Within the study of adsorption in BEEF-vdW (on RPBE's structures), rhombohedral CuGeAsSe(0001) surface (R3m, no. 160) is found to have a Bayesian error estimate for the COOH adsorption energy (BEEF-vdW) of 0.29 eV, a spread of the binding energy difference between adsorbed COOH and HCOO across the BEEF-vdW ensemble of 0.15 eV and a Bayesian error estimate for the HCOO adsorption energy (BEEF-vdW) of 0.33 eV.